{"formula": "alpha-quartz SiO2", "case": "S-Ga pair (S_O–Ga_Si), charge 0, spin 1/2, about C1 symmetry, nucleus: Ga with 3 O at 1.76 to 1.79 Å and 1 S at 2.34 Å, part of the defect, 2.34 Å from the atom with the most spin", "xc": "DFT-HSE06", "remark": "the isotropic part lacks core polarization", "gallium-69 contact hyperfine constant [MHz]": -40.6, "axial hyperfine coupling constant b of ⁶⁹Ga (with A∥ = a + 2b) [MHz]": -1.92}
{"formula": "monoclinic HfO2", "sg": "P21/c, no. 14", "case": "Cu-Al pair (Cu_i–Al_Hf), charge +1, spin 1/2, about C1 symmetry, nucleus: Cu with 5 O at 1.90 to 2.30 Å, 1 Al at 2.49 Å and 1 Hf at 2.69 Å, part of the defect and with the most spin", "xc": "DFT-HSE06", "remark": "transition-metal guests' couplings missed their lab check; much of the isotropic part may be the PAW potential's error; the orbital term is left out, and may be large", "⁶³Cu principal hyperfine coupling constant (smallest in magnitude) [MHz]": -43.7, "intermediate-magnitude principal value of the ⁶³Cu hyperfine tensor [MHz]": -89.7, "largest-magnitude principal ⁶³Cu HFCC [MHz]": -864, "core-polarization contribution to the isotropic hyperfine coupling constant of ⁶³Cu [MHz]": -204}